Calculated properties

α-cristobalite SiO2(101) slab bearing 4.9 single silanols (≡Si-OH) per square nanometer of surface, gain peak (mostly the antisymmetric C-H stretch of CH3 bonded to N) in the infrared difference spectrum (after less before, reacting groups only, field normal to the surface, 20 cm-1 line width) of the step Ge-O-H* + Hf(NMe2)4 → Ge-O-Hf(NMe2)3* + HNMe2 (earlier: GeCl4 binds at O-H and loses Cl as HCl, then H2O replaces the grafted group's Cl with OH, releasing HCl (three times)), 1.6 nm² surface cell
functional: r²SCAN+rVV10
remark: not checked against measurements; the product may have lower forms
gain in integrated IR intensity per cell, taken as that of one line of matching height: 86 km/mol